First-principles data

Crystal	Space group	Case	Method	Volume per atom [Å^3/atom]
Sn2GeSiO8	I-4, No. 82	-	DFT-PBEsol	10.1
ordered Mg0.5Zn0.5O	P4/mmm, No. 123	biaxial ε_∥ = +1.5%, (001) plane	rigid-ion Morse (force field)	9.5
LiBiHfTiO6	F-43m, No. 216	-	DFT-PBEsol	12.3
ordered CdS0.25Se0.75	Cm, No. 8	uniaxial strain ∥ [010]: +3%	MACE-MPA-0 (machine-learned potential)	29.5